Computed values

crystal, symmetry, functional, result
IrSn, Cmcm, PBEsol, density of electronic states g(E) within roughly 0.4 eV on either side of the Fermi level 0.440 states/eV per atom; max. Γ phonon freq. (computed cell) 206.3 cm-1
Sn3Ge3Pb2, R3m, SCAN+rVV10, density of electronic states g(E) within roughly 0.4 eV on either side of the Fermi level 0.150 states/eV per atom